{"formula": "reaction of adsorbed N2H4 with adsorbed Br to give adsorbed NH2NH and adsorbed HBr on Mo(110) pre-covered with 3.6 Br atoms per nm²", "case": "surface cell area 1.12 nm²", "xc": "harmonic transition-state theory on rev-vdW-DF2", "remark": "this method missed its lab check on clean surfaces' barriers", "common logarithm of the rate constant of the forward reaction in s⁻¹ per site, at 200 °C and unit coverages": -6.3, "common logarithm of the rate constant of the forward reaction in s⁻¹ per site, at 300 °C and unit coverages": -2.8, "common logarithm of the rate constant of the forward reaction in s⁻¹ per site, at 400 °C and unit coverages": -0.3, "log10(k_rev/s⁻¹) at 300 °C, per site at unit coverages": 7.1}
{"formula": "BOC(CF3)(CHC(CF3)(O))* dissociation to B* + hfac* on the (111) facet of rhodium", "case": "hfac: hexafluoroacetylacetonate", "xc": "harmonic transition-state theory on r2SCAN+rVV10//rev-vdW-DF2", "remark": "the same calculation in rev-vdW-DF2 missed its lab check on barriers; the slab's lower magnetic state isn't used", "log10 of the forward rate constant in s⁻¹ at 200 °C": -3.0, "log10 of the forward rate constant in s⁻¹ at 300 °C": -0.3, "log10 of the forward rate constant in s⁻¹ at 400 °C": 1.7, "log10(k_rev/s⁻¹) at 300 °C, per site at unit coverages": 6.3}
{"formula": "reaction Cu(hfac)(vtms)* + H* → Cu(vtms)* + Hhfac* on Al-terminated θ-CuAl2(001)", "case": "Hhfac: hexafluoroacetylacetone (enol), hfac: hexafluoroacetylacetonate, vtms: vinyltrimethylsilane, SiC5H12", "xc": "harmonic transition-state theory on rev-vdW-DF2", "remark": "this method missed its lab check on barriers; only an estimate, as no saddle converged", "common logarithm of the rate constant of the forward reaction in s⁻¹ per site, at 200 °C and unit coverages": 4.8, "common logarithm of the rate constant of the forward reaction in s⁻¹ per site, at 300 °C and unit coverages": 6.2, "common logarithm of the rate constant of the forward reaction in s⁻¹ per site, at 400 °C and unit coverages": 7.2, "log10(k_rev/s⁻¹) at 300 °C, per site at unit coverages": 3.4}
{"formula": "CHCHCHCHCH* → CHCHCHCHC* + H* on Ru(0001)", "xc": "harmonic transition-state theory on optB88-vdW//rev-vdW-DF2", "remark": "the same calculation in rev-vdW-DF2 missed its lab check on barriers", "log10 of the forward rate constant in s⁻¹ at 200 °C": 12.2, "log10 of the forward rate constant in s⁻¹ at 300 °C": 12.4, "log10 of the forward rate constant in s⁻¹ at 400 °C": 12.5, "log10(k_rev/s⁻¹) at 300 °C, per site at unit coverages": 7.7}
{"formula": "dissociation of adsorbed Mo(NH3)Cl into adsorbed Mo(NH3) and Cl on Mo/N-terminated β-Mo2N(001)", "xc": "harmonic transition-state theory on rev-vdW-DF2", "remark": "this method missed its lab check on barriers", "log10 of the forward rate constant in s⁻¹ at 200 °C": 10.3, "log10 of the forward rate constant in s⁻¹ at 300 °C": 10.7, "log10 of the forward rate constant in s⁻¹ at 400 °C": 11.0, "log10(k_rev/s⁻¹) at 300 °C, per site at unit coverages": 11.9}
{"formula": "the reaction H2* + Br* → HBr* + H* on Si/Ti-terminated C54-TiSi2(131) (axes a < b < c)", "xc": "harmonic transition-state theory on optB88-vdW//rev-vdW-DF2", "remark": "the same calculation in rev-vdW-DF2 missed its lab check on barriers; DFT didn't follow the whole path", "common logarithm of the rate constant of the forward reaction in s⁻¹ per site, at 200 °C and unit coverages": -9.5, "common logarithm of the rate constant of the forward reaction in s⁻¹ per site, at 300 °C and unit coverages": -5.6, "common logarithm of the rate constant of the forward reaction in s⁻¹ per site, at 400 °C and unit coverages": -2.9}
{"formula": "the reaction AlH(Cp)* → Al(Cp)* + H* on Al-terminated Al3Ti(110)", "xc": "harmonic transition-state theory on r2SCAN+rVV10//rev-vdW-DF2", "remark": "the same calculation in rev-vdW-DF2 missed its lab check on barriers", "log10 of the forward rate constant in s⁻¹ at 200 °C": 9.8, "log10 of the forward rate constant in s⁻¹ at 300 °C": 10.4, "log10 of the forward rate constant in s⁻¹ at 400 °C": 10.9, "log10(k_rev/s⁻¹) at 300 °C, per site at unit coverages": 9.9}
{"formula": "cyclo[CH(O)CHCH2CHCHCH]* → cyclo[CH(O)CHCHCHCHCH]* + H* on Ir(111)", "xc": "harmonic transition-state theory on optB88-vdW//rev-vdW-DF2", "remark": "the same calculation in rev-vdW-DF2 missed its lab check on barriers", "log10 of the forward rate constant in s⁻¹ at 200 °C": 7.0, "log10 of the forward rate constant in s⁻¹ at 300 °C": 8.2, "log10 of the forward rate constant in s⁻¹ at 400 °C": 9.0, "log10(k_rev/s⁻¹) at 300 °C, per site at unit coverages": 5.0}
{"formula": "reaction of adsorbed Ti(NH2)Br4 to give adsorbed Ti(HBr)(NH)Br3 on a slab of TiN(100) terminated by N/Ti", "xc": "harmonic transition-state theory on rev-vdW-DF2", "remark": "this method missed its lab check on barriers", "log10 of the forward rate constant in s⁻¹ at 200 °C": 1.1, "log10 of the forward rate constant in s⁻¹ at 300 °C": 3.4, "log10 of the forward rate constant in s⁻¹ at 400 °C": 5.0, "log10 k_r (s⁻¹) for the reverse reaction at 300 °C": 11.7}
{"formula": "surface reaction CH2NH_ads → CH2_ads + NH_ads at the Al/Sc-terminated (111) surface of Al3Sc", "xc": "harmonic transition-state theory on rev-vdW-DF2", "remark": "this method missed its lab check on barriers", "log10 of the forward rate constant in s⁻¹ at 200 °C": 3.3, "log10 of the forward rate constant in s⁻¹ at 300 °C": 5.1, "log10 of the forward rate constant in s⁻¹ at 400 °C": 6.4, "log10(k_rev/s⁻¹) at 300 °C, per site at unit coverages": -5.1, "reactive sticking coefficient at 300 °C (log10)": 0.0}
{"formula": "C2H6* → 2 CH3* on Al/Co-terminated CoAl(110)", "xc": "harmonic transition-state theory on rev-vdW-DF2", "remark": "this method missed its lab check on barriers; only an estimate, as no saddle converged", "log10 of the forward rate constant in s⁻¹ at 200 °C": -11.6, "log10 of the forward rate constant in s⁻¹ at 300 °C": -7.6, "log10 of the forward rate constant in s⁻¹ at 400 °C": -4.8, "log10(k_rev/s⁻¹) at 300 °C, per site at unit coverages": -8.5, "reactive sticking coefficient at 300 °C (log10)": -19.8}
{"formula": "surface reaction CH3OH_ads → CH3_ads + OH_ads at the Al/Ir-terminated (110) surface of IrAl", "xc": "harmonic transition-state theory on optB88-vdW//rev-vdW-DF2", "remark": "the same calculation in rev-vdW-DF2 missed its lab check on barriers", "log10 of the forward rate constant in s⁻¹ at 200 °C": -1.7, "log10 of the forward rate constant in s⁻¹ at 300 °C": 1.0, "log10 of the forward rate constant in s⁻¹ at 400 °C": 2.9, "log10(k_rev/s⁻¹) at 300 °C, per site at unit coverages": -4.9, "reactive sticking coefficient at 300 °C (log10)": -8.4}
{"formula": "Ta(NH3)F* → Ta(NH2)(HF)* on the N-terminated ε-TaN(10-11) surface", "xc": "harmonic transition-state theory on r2SCAN+rVV10//rev-vdW-DF2", "remark": "the same calculation in rev-vdW-DF2 missed its lab check on barriers", "log10 of the forward rate constant in s⁻¹ at 200 °C": -8.1, "log10 of the forward rate constant in s⁻¹ at 300 °C": -4.2, "log10 of the forward rate constant in s⁻¹ at 400 °C": -1.5, "log10 k_r (s⁻¹) for the reverse reaction at 300 °C": 9.2}